{"compound": "gas-phase DEA reaction CHF2 + e⁻ → CF2⁻ + H", "method": "CCSD(T)//ωB97X-D3(BJ)", "remark": "not checked against measurements", "thermochemical threshold energy at 0 K [eV]": 2.52}
{"compound": "dissociative electron ionisation of an isolated CrH molecule (products: Cr, H⁺, 2 e⁻)", "method": "PBE0-D3(BJ)//ωB97X-D3(BJ)", "remark": "not checked against measurements", "thermochemical threshold energy at 0 K [eV]": 15.71}